Crystal	Space group	Case	Functional	E_vac − E_CBM [eV]
ZnCd2Se3(11-20) surface	P3m1, no. 156	thickness t = 4.2 Å	HISS	3.39